Calculations on an ordered monolayer of the thiol C8H18S (R-SH → RS* + ½ H2, R = octyl) on pristine TiN(100) (areal density 3.74 nm⁻², 1-molecule supercell) with optB88-vdW on rev-vdW-DF2 geometries (remark: not checked against measurements) yield a reaction energy per molecule relative to the uncoated surface and gas-phase molecules (negative = favorable) of -2.08 eV.
With optB88-vdW on rev-vdW-DF2 geometries, we obtain for an ordered monolayer of the carboxylic acid C13H10O2 (R-COOH → RCOO* + H*, R = biphenyl-4-yl, H* on a surface anion) on α-Al₂O₃ (surface orientation (0001), no adsorbates) (areal density 2.56 nm⁻², 1-molecule supercell) (remark: not checked against measurements) a reaction energy per molecule relative to the uncoated surface and gas-phase molecules (negative = favorable) of -3.15 eV.
Calculations on an ordered monolayer of the thiol C11H25NS (R-SH → RS* + H*, R = 11-aminoundecyl, H* on a surface anion) on bare monoclinic HfO2(-111) (4.58 molecules per nm², 2 per cell) with r²SCAN+rVV10 on rev-vdW-DF2 geometries (remark: not checked against measurements; protons moved, so the layer isn't quite the equation's product) yield a reaction energy per molecule relative to the uncoated surface and gas-phase molecules (negative = favorable) of -2.32 eV.
Calculations on an ordered monolayer of the sulfonic acid C4H10O3S (R-SO3H → RSO3* + ½ H2, R = butyl) on bare Cu(111) (3.64 molecules per nm², 1 per cell) with rev-vdW-DF2 (remark: not checked against measurements) yield a reaction energy per molecule relative to the uncoated surface and gas-phase molecules (negative = favorable) of -1.15 eV, a monolayer formation energy per unit area from the uncoated surface and the gas (negative if favourable) of -4.2 eV/nm² and a substrate workfunction (WF) before SAM deposition of 5.07 eV.
Calculations on an ordered monolayer of the thiol C8H18S (R-SH → RS* + ½ H2, R = octyl) on bare Ru(0001) (4.54 molecules per nm², 2 per cell) with BEEF-vdW on rev-vdW-DF2 geometries (remark: not checked against measurements) yield a reaction energy per molecule relative to the uncoated surface and gas-phase molecules (negative = favorable) of -2.17 eV and a substrate workfunction (WF) before SAM deposition of 5.23 eV.
Calculations on an ordered monolayer of the alcohol C18H38O (R-OH → RO* + ½ H2, R = octadecyl) on clean molybdenum (110) surface (areal density 3.58 nm⁻², 1-molecule supercell) with BEEF-vdW on rev-vdW-DF2 geometries (remark: not checked against measurements) yield a reaction energy per molecule relative to the uncoated surface and gas-phase molecules (negative = favorable) of -2.60 eV and a substrate workfunction (WF) before SAM deposition of 4.79 eV.
With optB88-vdW on rev-vdW-DF2 geometries, we obtain for an ordered monolayer of the carboxylic acid C7H6O2 (R-COOH → RCOO* + ½ H2, R = phenyl) on bare Co(0001) (3.81 molecules per nm², 2 per cell) (remark: not checked against measurements) a reaction energy per molecule relative to the uncoated surface and gas-phase molecules (negative = favorable) of -1.56 eV.
Calculations on an ordered monolayer of the alcohol C8H18O (R-OH → RO* + H*, R = octyl, H* on a surface anion) on pristine m-WO₃(001) (areal density 3.69 nm⁻², 2-molecule supercell) with r²SCAN+rVV10 on rev-vdW-DF2 geometries (remark: not checked against measurements; protons moved, so the layer isn't quite the equation's product) yield a reaction energy per molecule relative to the uncoated surface and gas-phase molecules (negative = favorable) of -1.89 eV.
Calculations on an ordered monolayer of the amine C4H11N (R-NH2 → RNH2*, R = butyl) on pristine m-ZrO₂(1̄11) (areal density 4.51 nm⁻², 2-molecule supercell) with BEEF-vdW on rev-vdW-DF2 geometries (remark: not checked against measurements) yield a reaction energy per molecule relative to the uncoated surface and gas-phase molecules (negative = favorable) of -0.92 eV.
With rev-vdW-DF2, we obtain for an ordered monolayer of the phosphonic acid C8H19O3P (R-PO(OH)2 → RPO3H* + ½ H2, R = octyl) on clean tantalum (110) surface (areal density 5.21 nm⁻², 2-molecule supercell) (remark: not checked against measurements) a reaction energy per molecule relative to the uncoated surface and gas-phase molecules (negative = favorable) of -3.43 eV, a monolayer formation energy per unit area from the uncoated surface and the gas (negative if favourable) of -17.9 eV/nm² and a substrate workfunction (WF) before SAM deposition of 5.02 eV.
Calculations on an ordered monolayer of the aminosilane C10H17NSi (O-H* + R-SiMe2(NMe2) → O-SiMe2R* + HNMe2, R = phenyl) on α-quartz SiO₂(0001) slab with a geminal hydroxyl coverage of 9.7 OH/nm² (areal density 3.25 nm⁻², 2-molecule supercell) with BEEF-vdW on rev-vdW-DF2 geometries (remark: not checked against measurements; includes a rearrangement of the surface) yield a reaction energy per molecule relative to the uncoated surface and gas-phase molecules (negative = favorable) of 0.11 eV.
With BEEF-vdW on rev-vdW-DF2 geometries, we obtain for an ordered monolayer of the carboxylic acid C13H26O2 (R-COOH → RCOO* + ½ H2, R = dodecyl) on clean tungsten (110) surface (areal density 3.54 nm⁻², 1-molecule supercell) (remark: not checked against measurements; a carboxylate has bent over, and binds through its carbon too; a packing with broken molecules is lower, so the layer may not last) a reaction energy per molecule relative to the uncoated surface and gas-phase molecules (negative = favorable) of -2.48 eV.
With rev-vdW-DF2, we obtain for an ordered monolayer of the thiol C11H22S (R-SH → RS* + H*, R = undec-10-enyl, H* on a surface anion) on bare anatase TiO2(101) (5.17 molecules per nm², 2 per cell) (remark: not checked against measurements; protons moved, so the layer isn't quite the equation's product) a reaction energy per molecule relative to the uncoated surface and gas-phase molecules (negative = favorable) of -1.51 eV and a monolayer formation energy per unit area from the uncoated surface and the gas (negative if favourable) of -7.8 eV/nm².